First-principles data

- Al2GeMgN4 in Pmn2_1: DD-RSH-CAM with spin-orbit coupling calculated DD-RSH-CAM minimum direct gap minus fundamental gap 0.00 eV
- Ga4HfV2 (112) in I4/mmm: r²SCAN surface energy γ 1.76 J/m²
- Heusler MgNi2In in Fm-3m, (221) surface, no spin: GGA-PBEsol work function Φ 4.05 eV
- ordered HgSe0.25S0.75 in Pmn2_1: r²SCAN+rVV10 bulk modulus 56 GPa
- AlCoFe14 in Cmmm: r²SCAN atomic volume 11.8 A^3/atom
- CaY6Si2S14 in P3: r²SCAN ρ_calc 3.67 g/cc, energy relative to the most stable decomposition products 38 meV/atom, E_coh 5.32 eV/atom
- AsCa4I5 in C2/m: r²SCAN bulk modulus 20 GPa
- Mn2PbRh in I-4m2: GGA-PBEsol atomic volume 15.4 A^3/atom
- CuMnTeO6 in Pc: r²SCAN atomic volume 10.3 A^3/atom
- Co2Ga3La3 (001) in C2/m, no spin: GGA-PBEsol work function Φ 3.03 eV
- GeV2O6 in P-1: spin-polarised G0W0 from HSE06 (with r²SCAN+U's spin-orbit coupling added) conduction-band-edge exchange splitting ΔEex (G₀W₀/HSE06 + SOC) 0.56 eV, HSE06+G0W0 band gap with spin-orbit coupling 2.24 eV, E(lowest empty d) − E_CBM (G₀W₀/HSE06 + SOC) 0.00 eV
- Ba2C3O9Sr in P6_3mc: diffusion Monte Carlo on cohesion (with LDA's fixed nodes) E_coh (DMC) 5.94 eV/atom
- antifluorite beryllium carbide: the RPA on formation and cohesion (on r²SCAN's orbitals) ΔEf^RPA -0.37 eV/atom, E_coh (RPA) 4.86 eV/atom; vs measured: formation enthalpy -117.2 kJ/mol (298 K), cohesive energy 5.12 eV per atom (cubic, atomization energy from thermochemical data at 298 K)
- Au3Bi4Nd3 in I-43d: r²SCAN enthalpy of formation -0.85 eV/atom
- ordered AgGaTe1.5Se0.5 in C2: HSE06+D3 enthalpy of formation -0.35 eV/atom
- NaMoO3F in P21/m: HSE calculated Eg 4.79 eV
- IrLi2Sn in F-43m: r²SCAN+rVV10 ρ_calc 8.98 g/cc, energy relative to the most stable decomposition products -25 meV/atom, E_coh 3.99 eV/atom, density of states at the Fermi energy 0.36 per eV per atom
- Ir3Zr5 (11-22) in P6_3/mcm: r²SCAN (remark: perhaps lowered by a distortion) surface energy γ 1.76 J/m²
- orthorhombic magnesium germanium nitride in Pna2_1: r²SCAN enthalpy of formation -0.73 eV/atom
- O15Pt2V8 (111) in C2/c: r²SCAN (remark: perhaps lowered by a distortion) surface energy γ 1.00 J/m²
- BaPt2S3 in P4_12_12: r²SCAN shear modulus μ 13 GPa, E-modulus 37 GPa
- molybdenum monocarbide (MoC) in F-43m: r²SCAN shear modulus μ 41 GPa, E-modulus 115 GPa
- Ba2Cu2F12V in P-1: r²SCAN+U shear modulus μ 21 GPa, E-modulus 57 GPa
- Y4ZnSe3 in I4/mmm, (100) surface: r²SCAN work function Φ 3.14 eV